Simulation summary

Crystal, System, Theory, Result
first transition state in the aqueous cleavage of the Si-O bond of Si(CH3)(OH)2-OSiH3 (a cluster model of a low-k organosilicate) by HO2⁻ (keeping its O-O bond), "3 further explicit waters, etchant at 1 mol/L, associative path; at this point: Si-O forms", ωB97M-V/SMD//B3LYP-D4, Wiberg bond order (WBO) of the silicon–oxygen bond to the leaving group 0.62; intrinsic atomic orbital partial charge on the central silicon atom 1.79 e; intrinsic atomic orbital (IAO) charge of the departing oxygen -1.04 e; Wiberg bond index of the forming Si–O bond 0.20
third transition state in the aqueous cleavage of the Si-O bond of Si(OSiH3)2(OH)-OSiH3 (a cluster model of SiO2) by acid hydrolysis with H3O⁺, "3 further explicit waters, etchant at 1 mol/L, associative path; at this point: Si-O breaks and H transfer", ωB97M-V/SMD//B3LYP-D4, Wiberg bond order (WBO) of the silicon–oxygen bond to the leaving group 0.34; intrinsic atomic orbital partial charge on the central silicon atom 1.90 e; intrinsic atomic orbital (IAO) charge of the departing oxygen -0.84 e
fourth transition state in the aqueous cleavage of the Si-O bond of Si(OSiH3)F2-OSiH3 (a cluster model of SiO2) by F⁻, "3 further explicit waters, etchant at 1 mol/L, associative path; at this point: Si-O breaks", ωB97M-V/SMD//B3LYP-D4, Wiberg bond order (WBO) of the silicon–oxygen bond to the leaving group 0.13; intrinsic atomic orbital partial charge on the central silicon atom 1.96 e; intrinsic atomic orbital (IAO) charge of the departing oxygen -0.89 e
first intermediate in the cleavage of the Si–O bond of the SiO2 cluster model Si(OSiH3)(OH)2-OSiH3 by NH3 in aqueous solution, "3 further explicit waters, etchant at 1 mol/L, associative path; at this point: adduct", ωB97M-V/SMD//B3LYP-D4, Wiberg bond order (WBO) of the silicon–oxygen bond to the leaving group 0.58; intrinsic atomic orbital partial charge on the central silicon atom 1.85 e; intrinsic atomic orbital (IAO) charge of the departing oxygen -1.03 e; Si-N WBO (newly formed bond) 0.41
third transition state in the aqueous cleavage of the Si-O bond of Si(OSi(OH)3)2F-OSi(OH)3 (a cluster model of SiO2) by acid hydrolysis with H3O⁺, "3 further explicit waters, etchant at 1 mol/L, associative path; at this point: Si-O breaks and H transfer", ωB97M-V/SMD//B3LYP-D4, Wiberg bond order (WBO) of the silicon–oxygen bond to the leaving group 0.37; intrinsic atomic orbital partial charge on the central silicon atom 1.97 e; intrinsic atomic orbital (IAO) charge of the departing oxygen -0.85 e
intermediate in the aqueous cleavage of the Si-O bond of Si(CH3)2F-OSiH3 (a cluster model of a low-k organosilicate) by water, "3 further explicit waters, in pure water, associative path; at this point: adduct", ωB97M-V/SMD//B3LYP-D4, Wiberg bond order (WBO) of the silicon–oxygen bond to the leaving group 0.41; intrinsic atomic orbital partial charge on the central silicon atom 1.71 e; intrinsic atomic orbital (IAO) charge of the departing oxygen -0.98 e
intermediate in the aqueous cleavage of the Si-O bond of Si(OSiH3)2(OH)-OSiH3 (a cluster model of SiO2) by OH⁻ with N(CH3)4⁺, "3 further explicit waters, etchant at 1 mol/L, its parts already together, associative path; at this point: adduct", ωB97M-V/SMD//B3LYP-D4, Wiberg bond order (WBO) of the silicon–oxygen bond to the leaving group 0.65; intrinsic atomic orbital partial charge on the central silicon atom 1.84 e; intrinsic atomic orbital (IAO) charge of the departing oxygen -1.00 e
the second intermediate in the aqueous cleavage of the Si-O bond of Si(OSiH3)2(OCH3)-OSiH3 (a cluster model of SiO2) by acid hydrolysis with H3O⁺, "3 further explicit waters, etchant at 1 mol/L, associative path; at this point: adduct", ωB97M-V/SMD//B3LYP-D4, Wiberg bond order (WBO) of the silicon–oxygen bond to the leaving group 0.36; intrinsic atomic orbital partial charge on the central silicon atom 1.88 e; intrinsic atomic orbital (IAO) charge of the departing oxygen -0.83 e